formula	space group	case	functional	remark	result
Si3N4 glass	-	reaction Si-N + H2 → Si-H + H-N of one molecule with one Si-N bond, one representative bond, d(Si–N) = 1.74 Å, forming ∠Si–N–Si = 93° and 145°, attacked Si bound to 4 N, leaving N to 3 Si	PBE0-D3(BJ) on r²SCAN+rVV10 geometries	the same calculation in r2SCAN+rVV10 missed its lab check on reaction energies; a learned potential made the glass; the attacked bond doesn't fully break	energy of reaction from the separated gas molecule and glass, negative when energetically favored 0.88 eV
isolated GeO2(110) slab of 5 cation planes built from the α-PbO2-like Pbcn phase	-	hkl relative to a 4.3 Å × 5.3 Å × 4.8 Å cell, unpassivated	r²SCAN+rVV10	not checked against measurements; the k-mesh can miss a band edge	average bulk-based EA of the two surfaces 5.55 eV
In-doped 4H-SiC (P6₃mc, 1.0×10²¹ cm⁻³, 2.08% of Si sites substituted)	-	neutral impurity under periodic boundary conditions, hexagonal-layer site surrounded by 4 C, site-symmetry group 3m, cell held at the undoped r2SCAN lattice, without spin-orbit coupling	r²SCAN	not checked against measurements; another form is close in energy, and other methods may prefer it	Fermi level position below the valence band maximum of the undoped host at the same hole concentration with a jellium background 0.162 eV
bixbyite In2O3	Ia-3, no. 206	substitutional S on the O site (S_O), overall spin moment 1 μB when the defect charge is +1, 0 μB when it is 0	r²SCAN	one charge is never the lowest (negative U); from an extrapolated curve; such values missed their lab check	reorganization energy in charge state +1, from the optimized geometry of charge state 0 0.61 eV; Huang–Rhys factor S for relaxation in charge state +1 from the geometry of charge state 0 21
zinc-blende GaAs	F-43m	Fe on Ga's site, neutral, 5 unpaired electrons	PBEsol	its small supercell probably lowers the symmetry	on-site spring constant k_min of iron in the most compliant direction 9.3 eV/Å²; middle eigenvalue of the on-site force-constant matrix of Fe 9.4 eV/Å²; largest eigenvalue of the on-site force-constant matrix of Fe 9.4 eV/Å²
gas-phase oxidative addition of H2 to RhCl(CO) to form RhH2Cl(CO)	-	-	PBE0-D3(BJ)//ωB97X-D3(BJ)	the same calculation in ωB97M-V missed its lab check on activation energies; spin-contaminated	singlet TS enthalpy relative to isolated reactants (T = 298 K) 20.9 kJ/mol
wurtzite GaN	P63mc, no. 186	vacancy–Si complex (V_N–Si_Ga), spin magnetic moments of 1 and 0 μB in charge states +3 and +2, respectively, metastable in charge state +2	HSE06 + one-dimensional multiphonon theory	one charge is never the lowest (negative U); the pair isn't bound at some charges; other routes probably dominate; the repulsion is overstated; such values missed their lab check badly, and real capture can be far faster	hole capture cross-section σp at 300 K via direct multiphonon emission, defect charge q = +2 before capture 3.5e-22 cm²; hole capture cross-section σp at 150 K via direct multiphonon emission, defect charge q = +2 before capture 6e-24 cm²; hole capture cross-section σp at 450 K via direct multiphonon emission, defect charge q = +2 before capture 2.2e-21 cm²; hole trapping coefficient at 300 K via direct multiphonon emission, trap charge state +2 prior to capture 3.5e-15 cm³/s; Ea(σp) near 300 K, q = +2 before capture 0.13 eV
amorphous indium zinc oxide with an atomic In:Zn ratio of 1:5	-	Zn atom (neighbours O at 1.86, 1.90 and 1.95 Å; nearest metal Zn at 2.68 Å; 2.42 Å from the defect) at an O vacancy (charge +1; the missing O was bonded to 1 In and 3 Zn; nearest metals Zn at 2.0 Å, In at 2.0 Å, Zn at 2.3 Å, Zn at 2.4 Å and Zn at 3.6 Å)	LAK on r²SCAN geometries	not checked against measurements; a learned potential made the glass; the isotropic part lacks core polarization; this form is never the stable one in HSE06	isotropic ⁶⁷Zn hyperfine coupling constant 1.4 MHz; smallest-magnitude ⁶⁷Zn A-tensor principal component -0.3 MHz; intermediate-magnitude ⁶⁷Zn A-tensor principal component -2.5 MHz; largest-magnitude principal value of the ⁶⁷Zn hyperfine tensor 6.9 MHz
an isolated pair of neutral H and Rb atoms	-	lowest electronic state found, spin-unrestricted	scalar-relativistic CCSD(T)	less sure, as one determinant describes the pair poorly; unlike r2SCAN's	number of excess majority-spin electrons at a distance of 0.7 Å 0.00
CH3O on Cu(111)	-	-	r²SCAN+rVV10//rev-vdW-DF2	the same calculation in rev-vdW-DF2 missed its lab check	formation energy relative to CH4(g), H2O(g) and H2(g) 0.75 eV
4H-SiC	-	substitutional Nb on the Si site (Nb_Si), 4H polytype, charge +1, on the Si site with 4 C at 1.88 to 1.89 Å, atom: Si with 4 C at 1.87 to 1.90 Å, 3.1 Å from the defect	HSE06 ΔSCF on r²SCAN geometries	such values missed their lab check; the frozen core may make Si's shifts 10 to 20% too large	Si 2p core-level shift relative to the same site in the perfect crystal 0.48 eV; Si 2p BE shift referenced to the mean over Si sites in the pristine host 0.50 eV
bcc W(110)/C/bcc W(110) junction with 3.5 C atoms per nm²	-	bottom-up layer sequence, 0° between close-packed rows	r²SCAN	an idealized interface	average Bader charge of C atoms in the interlayer -1.71 e; closest C-W approach 1.99 Å
gas-phase reaction GaCl2(hmds) → GaCl2 + hmds	-	hmds: bis(trimethylsilyl)amido	r²SCAN-D4//PBE0-D3(BJ)	not checked against measurements	bond dissociation energy at 298 K (as an enthalpy) 357.0 kJ/mol
outdiffusion of atomic carbon at the aluminum/scandium-terminated Al3Sc(111) surface	-	1.1 C atoms/nm², from the lowest-energy site at a depth of 2.15–4.3 Å to the lowest-energy site within 2.15 Å below the surface	RPBE + harmonic transition-state theory on rescaled rev-vdW-DF2 geometries and vibrations	not checked against measurements; run without spin, though it may be magnetic	rate constant at 200 °C expressed as log₁₀(k/s⁻¹) -4.2; rate constant at 300 °C expressed as log₁₀(k/s⁻¹) -1.2; rate constant at 400 °C expressed as log₁₀(k/s⁻¹) 0.9
product complex of the gas-phase ligand exchange WOCl4 + Al(N(CH3)2)3 → WO(N(CH3)2)Cl3 + Al(N(CH3)2)2Cl	-	2S+1 = 1	ωB97M-V//ωB97X-D3(BJ)	not checked against measurements	enthalpy relative to the separated reactants at 298 K -181.7 kJ/mol
free-standing monolayer 1T-PtSe2	-	-	HSE06	such values missed their lab check	VBM w.r.t. vacuum -6.13 eV